{"compound": "a-InGaO (In:Ga = 3:1)", "system": "Ga atom (bonded to 4 O; 3.43 Å from the defect) at an O vacancy (charge +2; the missing O was bonded to 2 In and 2 Ga; nearest metals Ga at 2.3 Å, In at 2.3 Å, Ga at 2.4 Å, In at 2.6 Å and Ga at 3.4 Å)", "method": "HSE06 on r2SCAN geometries", "remark": "such values missed their lab check; a learned potential made the glass; includes a lasting rearrangement of the glass", "quadrupole coupling C_Q of ⁷¹Ga [MHz]": 18.3}
{"compound": "surface step H2* → 2 H* over mixed Al/Ni-terminated NiAl(110) carrying 4.3 N(CH3)2 per nm²", "system": "0.94 nm² of surface per periodic cell", "method": "harmonic transition-state theory on optB88-vdW//rev-vdW-DF2", "remark": "the same calculation in rev-vdW-DF2 missed its lab check on clean surfaces' barriers; the barrier may be far too high, as the path may not begin at the reactant's lowest pose", "log10 of the forward rate constant in s⁻¹ (200 °C)": 5.9, "log10 of the forward rate constant in s⁻¹ (300 °C)": 6.5, "log10 of the forward rate constant in s⁻¹ (400 °C)": 7.0, "log10 of the backward rate constant in s⁻¹ (300 °C, per site at unit coverages)": 4.2}